Computed values

compound; symmetry; theory; ΔH_f [eV/atom]
NdCdAsO; P4/nmm; GGA-PBE; -1.69